DFT results

Calculations on Bi2O5 (space group No. 15) with MACE-MPA-0 (machine-learned potential) yield a lowest optical phonon at the zone centre (negative if imaginary) of 63.81 cm⁻¹.
Calculations on Zr2MoSiC4 (space group P3m1) with PBEsol+SOC yield a density of states within about 0.2 eV of the Fermi level of 0.397 states/eV per atom.
Calculations on H4MnNBr3 (space group No. 173) (constrained to the H4FeNBr3 lattice) with PBEsol yield a net magnetic moment of 0.6 μB per atom.
With r2SCAN, we obtain for Mo3TaC2N2 (space group No. 166) a formation energy of -0.3 eV per atom.
Calculations on La3BiSe2 (space group P-3m1) with PBEsol yield a volume of 30 Å³ per atom.
Calculations on Cs3NaTe4 (space group No. 71) (+1.6% [001] uniaxial strain, lateral dimensions fixed) with HSE06 yield a mean distance to the nearest neighbour of 3.271 Å, a shortest distance from Cs to its first shell of neighbours of 3.913 Å and a longest distance from Cs to its first shell of neighbours of 4.414 Å.
Calculations on Ba3Zn2Pb2Ge2 (space group No. 8) (constrained to the Ba3Zn2Sn2Pb2 lattice) with HSE06 yield a density of states within about 0.2 eV of the Fermi level of 0.112 states/eV per atom.
Calculations on Au5GaP (space group No. 123) with SCAN+rVV10 yield a formation energy of 0.1 eV per atom.
Calculations on Ge4Si5C3 (space group No. 6) (P = 12 GPa) with M05 yield a calculated band gap of 0.6 eV.
With WC, we obtain for AuPbBi (space group F-43m) a calculated band gap of 0.0 eV.
With BEEF-vdW, we obtain for Ba6Sr5CaMg4 (space group C2/m) (+2% biaxial strain in the (010) plane) a density of states within about 0.4 eV of the Fermi level of 1.330 states/eV per atom.
Calculations on Mg3In2Pb3 (space group No. 71) with r2SCAN yield a calculated band gap of 0.0 eV.
With r2SCAN, we obtain for CrRu2Ir6 (space group C2/m) a volume of 14 Å³ per atom.
With PET-OMat-S (machine-learned potential), we obtain for AgZnBi (space group No. 12) (under biaxial strain of +2.4% in the (010) plane) an energy relative to the unstrained cell of 4.399 meV/atom and a mean in-plane stress, positive in tension of 1.202 GPa.
With HSE06+D3(BJ), we obtain for Sn2H2Cl4 (space group No. 14) a calculated band gap of 4.5 eV.
Calculations on germanium tetrafluoride (GeF4) (space group No. 15) with HSE06+BSE yield a binding energy of the lowest direct exciton of 3.938 eV, an energy of the lowest bright exciton of 5.085 eV and a refractive index at 589 nm with excitons of 1.430.
With r2SCAN, we obtain for Ti2O3 (space group Ia-3) (on the lattice of Mn2O3) a density of states within about 0.4 eV of the Fermi level of 0.558 states/eV per atom, a spin polarisation near the Fermi level of 88.56 %, a shear modulus (Hill average) of 63.84 GPa, a Young's modulus (Hill average) of 175.1 GPa, an elastic constant C11 of 312.6 GPa and an elastic constant C12 of 184.0 GPa. Measurements on unstrained Ti2O3 (α-Al2O3 type, R-3c) find a shear modulus of 93.92 GPa (300 K, Hill average of single-crystal constants, ultrasonic pulse).
With SevenNet-l3i5 (machine-learned potential), we obtain for Hg4S3Se (space group P3m1) a formation energy of -0.1 eV per atom.
Calculations on Na2BeGeAs2 (space group No. 156) with LDA yield a mean electron effective mass of 0.32 electron masses.
With r2SCAN, we obtain for RuNi3GeSi3 (space group No. 146) a density of states within about 0.2 eV of the Fermi level of 0.332 states/eV per atom.
With HSE06, we obtain for In2Al5P5Sb2 (space group No. 160) (uniaxial [11-20] strain of +1.5%) a lattice constant a of 4.093 Å, a lattice constant c of 70.23 Å, a density of 3.695 g/cm³, a mean distance to the nearest neighbour of 2.461 Å, a shortest distance from P to its first shell of neighbours of 2.355 Å and a longest distance from P to its first shell of neighbours of 2.564 Å.
Calculations on Ti2S3Se (space group No. 156) with vdW-DF2 yield a formation energy of -1.2 eV per atom.
With LDA, we obtain for a two-dimensional crystal of Hf3TiS8 (constrained to the Hf3TiSe8 lattice) an electron affinity of 5.8 eV.
With r2SCAN+rVV10, we obtain for Pd6CoAl2 (space group No. 69) (remark: not the ground state) a volume of 14 Å³ per atom.
With PBEsol, we obtain for Fe3Mn2Pt4Cu3 (space group No. 10) a density of 13.39 g/cm³, a mean distance to the nearest neighbour of 2.576 Å, a lattice constant a of 5.267 Å, a lattice constant b of 3.723 Å, a lattice constant c of 8.208 Å and a β of the conventional cell of 105.8 °.
With optB88-vdW, we obtain for Pt7In (space group No. 225) (remark: doubtful: it includes the strain energy of another functional's geometry) a formation energy of -0.1 eV per atom.
With r2SCAN, we obtain for V3Ru2 (space group P4/mmm) (-1% biaxial strain in the (110) plane) a strain normal to the (110) plane of 0.940 %.
Calculations on bismuth trifluoride (BiF3) (space group No. 63) with r2SCAN+rVV10 yield a median energy of the optical transitions of 8.544 eV.
Calculations on Cs3TaSe4 (space group No. 121) with PBEsol yield a density of 3.773 g/cm³, a mean distance to the nearest neighbour of 2.817 Å, a lattice constant a of 7.507 Å, a lattice constant c of 13.99 Å and a mean distance from the Cs site to its 4 nearest neighbours of 3.516 Å.
With PBEsol, we obtain for Al6Pb5 (space group No. 167) a volume of 26 Å³ per atom.
Calculations on Ga3BN2P2 (space group No. 156) with PBEsol yield a volume of 14 Å³ per atom.
Calculations on YScCO (space group No. 166) with PBEsol (remark: without LO-TO splitting) yield a highest zone-center phonon frequency of 633 cm⁻¹.